* Ti$_4$SiB$_7$ (space group Pmmm): r²SCAN volumetric mass density 4.46 g/cc, decomposition energy (negative if stable) 34 meV per atom, cohesive energy 6.57 eV/atom, D(E$_F$) 0.15 per eV per atom